Calculated properties

* La2AuP2O [C2/m]: r²SCAN states at the Fermi level per eV per atom of its element (La 5d) 0.042, states at the Fermi level per eV per atom of its element (La 4f) 0.008, states at the Fermi level per eV per atom of its element (Au 5d) 0.012, states at the Fermi level per eV per atom of its element (P 3p) 0.022, states at the Fermi level per eV per atom of its element (O 2p) 0.002
* InP3 [R-3m]: r²SCAN states at the Fermi level per eV per atom of its element (In 5s) 0.032, states at the Fermi level per eV per atom of its element (In 5p) 0.025, states at the Fermi level per eV per atom of its element (P 3p) 0.11
* SrCu2Sn2 [C2/m]: r²SCAN states at the Fermi level per eV per atom of its element (Sr 4d) 0.38, states at the Fermi level per eV per atom of its element (Cu 3d) 0.11, states at the Fermi level per eV per atom of its element (Sn 5s) 0.043, states at the Fermi level per eV per atom of its element (Sn 5p) 0.49
* ZrCoRhGa [F-43m]: r²SCAN states at the Fermi level per eV per atom of its element (Zr 4d) 0.32, states at the Fermi level per eV per atom of its element (Co 3d) 0.24, states at the Fermi level per eV per atom of its element (Rh 4d) 0.29, states at the Fermi level per eV per atom of its element (Ga 4s) 0.017, states at the Fermi level per eV per atom of its element (Ga 4p) 0.22
* FeRhSb4 [P-1]: r²SCAN states at the Fermi level per eV per atom of its element (Fe 3d) 1.52, states at the Fermi level per eV per atom of its element (Rh 4d) 0.21, states at the Fermi level per eV per atom of its element (Sb 5s) 0.020, states at the Fermi level per eV per atom of its element (Sb 5p) 0.19
* Ti2MoRh9 [P4/mmm]: r²SCAN states at the Fermi level per eV per atom of its element (Ti 3d) 0.34, states at the Fermi level per eV per atom of its element (Mo 4d) 0.46, states at the Fermi level per eV per atom of its element (Rh 4d) 0.51
* La2Ni3RhGa4 [P-4m2]: r²SCAN states at the Fermi level per eV per atom of its element (La 5d) 0.75, states at the Fermi level per eV per atom of its element (La 4f) 0.088, states at the Fermi level per eV per atom of its element (Ni 3d) 0.50, states at the Fermi level per eV per atom of its element (Rh 4d) 0.41, states at the Fermi level per eV per atom of its element (Ga 4s) 0.049, states at the Fermi level per eV per atom of its element (Ga 4p) 0.50
* BaAu4SnSb2 [P4/mmm]: r2SCAN+rVV10 states at the Fermi level per eV per atom of its element (Ba 5d) 0.34, states at the Fermi level per eV per atom of its element (Au 5d) 0.094, states at the Fermi level per eV per atom of its element (Sn 5s) 0.076, states at the Fermi level per eV per atom of its element (Sn 5p) 0.54, states at the Fermi level per eV per atom of its element (Sb 5s) 0.041, states at the Fermi level per eV per atom of its element (Sb 5p) 0.29
* Sc5Ru4Zn [P4/mmm]: r²SCAN states at the Fermi level per eV per atom of its element (Sc 3d) 0.51, states at the Fermi level per eV per atom of its element (Ru 4d) 0.42, states at the Fermi level per eV per atom of its element (Zn 3d) 0.015
* Sc2Ni4Al3 [Cmce]: r²SCAN states at the Fermi level per eV per atom of its element (Sc 3d) 0.69, states at the Fermi level per eV per atom of its element (Ni 3d) 0.41, states at the Fermi level per eV per atom of its element (Al 3p) 0.40
* Ni2MnTe3 [P21/m]: r2SCAN+rVV10 states at the Fermi level per eV per atom of its element (Ni 3d) 0.86, states at the Fermi level per eV per atom of its element (Mn 3d) 0.35, states at the Fermi level per eV per atom of its element (Te 5s) 0.012, states at the Fermi level per eV per atom of its element (Te 5p) 0.48
* Pt4AgB [C2/c]: r²SCAN states at the Fermi level per eV per atom of its element (Pt 5d) 0.37, states at the Fermi level per eV per atom of its element (Ag 4d) 0.065, states at the Fermi level per eV per atom of its element (B 2p) 0.16
* Cs2AgInAt6 [Fm-3m]: r2SCAN+rVV10 states at the Fermi level per eV per atom of its element (Ag 4d) 0.18, states at the Fermi level per eV per atom of its element (In 5s) 0.037, states at the Fermi level per eV per atom of its element (In 5p) 0.015, states at the Fermi level per eV per atom of its element (At 6p) 0.22
* Sc2Cu4Be3 [Fmmm]: r²SCAN states at the Fermi level per eV per atom of its element (Sc 3d) 0.89, states at the Fermi level per eV per atom of its element (Cu 3d) 0.13
* Cr2MnSi6 [C222]: r²SCAN states at the Fermi level per eV per atom of its element (Cr 3d) 0.61, states at the Fermi level per eV per atom of its element (Mn 3d) 0.67, states at the Fermi level per eV per atom of its element (Si 3p) 0.063
* YCoIr [Imma]: r²SCAN states at the Fermi level per eV per atom of its element (Y 4d) 0.27, states at the Fermi level per eV per atom of its element (Co 3d) 0.82, states at the Fermi level per eV per atom of its element (Ir 5d) 0.44
* Mn5Ru3 [Pmmm]: r²SCAN states at the Fermi level per eV per atom of its element (Mn 3d) 0.33, states at the Fermi level per eV per atom of its element (Ru 4d) 0.79
* CrFe [P4/nmm]: r²SCAN states at the Fermi level per eV per atom of its element (Cr 3d) 0.45, states at the Fermi level per eV per atom of its element (Fe 3d) 0.56
* YPdSn [P-62m]: r²SCAN states at the Fermi level per eV per atom of its element (Y 4d) 0.42, states at the Fermi level per eV per atom of its element (Pd 4d) 0.13, states at the Fermi level per eV per atom of its element (Sn 5s) 0.033, states at the Fermi level per eV per atom of its element (Sn 5p) 0.23
* Y2RhIrB2N2 [P-4m2]: r²SCAN states at the Fermi level per eV per atom of its element (Y 4d) 0.18, states at the Fermi level per eV per atom of its element (Rh 4d) 0.36, states at the Fermi level per eV per atom of its element (Ir 5d) 0.32, states at the Fermi level per eV per atom of its element (B 2p) 0.094, states at the Fermi level per eV per atom of its element (N 2p) 0.041
* Sr2Pt3AuSn4 [P-4m2]: r²SCAN states at the Fermi level per eV per atom of its element (Sr 4d) 0.42, states at the Fermi level per eV per atom of its element (Pt 5d) 0.24, states at the Fermi level per eV per atom of its element (Au 5d) 0.11, states at the Fermi level per eV per atom of its element (Sn 5s) 0.039, states at the Fermi level per eV per atom of its element (Sn 5p) 0.45
* MgZr2Rh3 [P4/mmm]: r²SCAN states at the Fermi level per eV per atom of its element (Zr 4d) 0.53, states at the Fermi level per eV per atom of its element (Rh 4d) 0.45
* Nb2PtN [Cmcm]: r²SCAN states at the Fermi level per eV per atom of its element (Nb 4d) 0.62, states at the Fermi level per eV per atom of its element (Pt 5d) 0.30, states at the Fermi level per eV per atom of its element (N 2p) 0.068
* ZrTa2B4 [Immm]: r²SCAN states at the Fermi level per eV per atom of its element (Zr 4d) 0.14, states at the Fermi level per eV per atom of its element (Ta 5d) 0.30, states at the Fermi level per eV per atom of its element (B 2p) 0.048
* ScNi2Zn4 [I4/mmm]: r²SCAN states at the Fermi level per eV per atom of its element (Sc 3d) 0.71, states at the Fermi level per eV per atom of its element (Ni 3d) 0.63, states at the Fermi level per eV per atom of its element (Zn 3d) 0.012
* Ac4CoBr5 [Immm]: r2SCAN+rVV10 states at the Fermi level per eV per atom of its element (Co 3d) 0.24, states at the Fermi level per eV per atom of its element (Ac 6d) 0.44, states at the Fermi level per eV per atom of its element (Ac 5f) 0.037, states at the Fermi level per eV per atom of its element (Br 4p) 0.035
* Nb3WRe [Cmcm]: r²SCAN states at the Fermi level per eV per atom of its element (Nb 4d) 0.38, states at the Fermi level per eV per atom of its element (W 5d) 0.57, states at the Fermi level per eV per atom of its element (Re 5d) 0.42
* Ni2FeGa [P4/mmm]: r²SCAN states at the Fermi level per eV per atom of its element (Ni 3d) 0.27, states at the Fermi level per eV per atom of its element (Fe 3d) 0.57, states at the Fermi level per eV per atom of its element (Ga 4s) 0.036, states at the Fermi level per eV per atom of its element (Ga 4p) 0.26
* Ti3NbC [C2/m]: r²SCAN states at the Fermi level per eV per atom of its element (Ti 3d) 0.90, states at the Fermi level per eV per atom of its element (Nb 4d) 0.86, states at the Fermi level per eV per atom of its element (C 2p) 0.072
* CoIr3 [Pm-3m]: r²SCAN states at the Fermi level per eV per atom of its element (Co 3d) 0.87, states at the Fermi level per eV per atom of its element (Ir 5d) 0.83
* ZrRh3Al2 [P4/mmm]: r²SCAN states at the Fermi level per eV per atom of its element (Zr 4d) 0.89, states at the Fermi level per eV per atom of its element (Rh 4d) 0.32, states at the Fermi level per eV per atom of its element (Al 3p) 0.14
* Sr6ZnIn3 [P21/m]: r²SCAN states at the Fermi level per eV per atom of its element (Sr 4d) 0.38, states at the Fermi level per eV per atom of its element (Zn 3d) 0.005, states at the Fermi level per eV per atom of its element (In 5s) 0.038, states at the Fermi level per eV per atom of its element (In 5p) 0.26